compound, symmetry, case, theory, average volume per atom [A^3/atom]
SrGaTaS5, #15, -, GGA-PBEsol, 23
Pt4Au, C2/m, -, EAM (force field), 16
CuSi, #71, under 10 GPa pressure, GGA-PBEsol, 13
Ir2MgGa, #225, -, GGA-PBEsol, 14